Computed values

| Formula | Case | Method | min. Ta-O bond distance [angstrom] | Maximum bond distance r_max(Ta–O) [angstrom] | Ta–O(surf) bond length [angstrom] | Height along the surface normal, measured from the adsorbate-free slab's topmost heavy atom [angstrom] |
|---|---|---|---|---|---|---|
| hydroxylated alpha-phase Al2O3 (0001) with 15.3 × 10¹⁴ bridging OH groups per cm² | Ta atom (bonded to 5 O, and to O of the surface) of intact adsorbed Ta(OEt)5, at a coverage of 0.73/nm² | r2SCAN+rVV10 | 1.91 | 1.99 | 2.18 | 2.5 |